CoFe (Cmmm), (0 1 0) slab, 8.0 Å thick | RPBE | net magnetization 2.24 μ_B/atom
PbCdSnTe3 (P3m1), neutral V_Te (next to 3 Pb and 3 Sn), simulation box of 24 atoms | rev-vdW-DF2 | near-Fermi-level density of states (DOS, window half-width ≈ 0.4 eV) 0.272 states/eV per atom
Pd2GeSi (Pmn21), (1 0 0) slab, 7.0 Å thick | revPBE (remark: doubtful: it includes the strain energy of another functional's geometry) | surface energy σ 1.12 J/m^2
WS2, neutral V_S in a sheet, simulation box of 36 atoms | GGA-PBEsol | E_vac − E_CBM 4.39 eV
InTiAs2 (P3m1), (11-20) slab, 6.3 Å thick | GGA-PBE | mean distance to the closest neighbouring atom 2.552 Å | film thickness (nucleus to nucleus) 4.837 Å | separation of the closest pair of atoms 2.506 Å
Fe2PtNi (Pmmm), (1 1 0) slab, 6.4 Å thick | WC | near-Fermi-level density of states (DOS, window half-width ≈ 0.2 eV) 0.851 states/eV per atom | spin polarization P close to the Fermi level -65.17 % | maximum local spin moment 2.843 μ_B
MoNi, (110) slab, slab thickness ca. 11 Å, Miller indices {100} referred to the underlying cubic lattice | GGA-PBEsol | work function 4.37 eV
GeSi3O8 (Cmmm) | GGA-PBE | calculated largest spacing between adjacent energy levels near the Fermi level 3.428 eV | calculated energy gap between occupied and unoccupied states 3.428 eV
Ruddlesden–Popper KLaTiO4, (1 0 0) slab, 3.8 Å thick | GGA-PBEsol | surface energy σ 0.73 J/m^2
In6Te2Se3S (Cm), two-dimensional structure, 1 monolayer | MACE-MPA-0+D3(BJ) (machine-learned potential) | cleavage energy 0.28 J/m^2
Bi2InSbTe6 (Pm) | MACE-MPA-0+D3(BJ) (machine-learned potential) | lowest zone-center optical phonon frequency (negative if imaginary) 39.69 cm⁻¹
ZrWMo2Si4 (Pmm2), Ta_W, substitution level 1/4 | r²SCAN+SOC | near-Fermi-level density of states (DOS, window half-width ≈ 0.4 eV) 0.452 states/eV per atom